First-principles data

Calculations on Al2ZnMg2Si3N8 [Pm] with PBE+D3 (remark: doubtful: it includes the strain energy of another functional's geometry) yield a Zn3Al2Si3N8–Mg3Al2Si3N8 mixing energy (Pm endmembers as reference) of -1.566 meV per atom.